| crystal | space group | method | result |
|---|---|---|---|
| CoNTa$_{3}$ | P$\bar{1}$ | DFT-r2SCAN | second-order elastic constant C$_{11}$ 361 GPa; second-order elastic constant C$_{12}$ 192 GPa; second-order elastic constant C$_{13}$ 175 GPa; second-order elastic constant C$_{22}$ 428 GPa; second-order elastic constant C$_{23}$ 174 GPa; second-order elastic constant C$_{33}$ 460 GPa |
| FrRbTe5 | Cm | r2SCAN+rVV10 | cell volume per atom 41.0 Å3/atom |